At the r2SCAN level, the (113) surface of Ba2AgGa7 (P-4m2) shows a surface energy of 0.8 J/m².